First-principles data

## BH3 coadsorbed with acac on Ir(211) (acac preadsorbed at 1.6 nm⁻²), 1.82 nm² cell, acac: acetylacetonate
RPBE//rev-vdW-DF2 results
remark: the same calculation in rev-vdW-DF2 missed its lab check on clean surfaces; a bond is so stretched that an adsorbate may be little more than its pieces; an adsorbed state may be short-lived; the layer has a lower arrangement that the search missed; the search may have missed a lower arrangement of the layer; the clean surface was searched harder than the layer; the clean surface's cell may differ in width
weakening of adsorption relative to the clean surface (positive if weaker): 0.38 eV